Simulation summary

1. a Si dangling bond (backed by two C and one O) near the interface of SiO2 on 3C-SiC(001), 0.8 Å into the 3C-SiC from interface 1, total charge +1, reaction: Si-H + H in a bond of the channel → bare Si + H2: HSE06 (remark: one path at one site in one model; the bonds that change differ from those named; an end point may not be fully relaxed; this method missed its lab check) energy of the initial state relative to the neutral dangling bond alone, H2 in the gas and a hole at the valence edge of 3C-SiC -1.85 eV, energy of the final state relative to the neutral dangling bond alone, H2 in the gas and a hole at the valence edge of 3C-SiC -1.65 eV